r2SCAN predicts that Ta3Ni2Pt3 (space group Immm) has an imaginary part of the interband dielectric function at 0.5 eV of 59, an imaginary part of the interband dielectric function at 0.75 eV of 48, an imaginary part of the interband dielectric function at 1 eV of 40, an imaginary part of the interband dielectric function at 1.25 eV of 38, an imaginary part of the interband dielectric function at 1.5 eV of 30 and an imaginary part of the interband dielectric function at 2 eV of 29.
r2SCAN predicts that orthorhombic N3 W1 Y1 (space group Pmc2₁) has an electron m* (∥ b) of 0.45 m₀, an electron effective mass along [001] of 0.75 m₀ and an effective electron mass in the a direction of 2.5 m₀.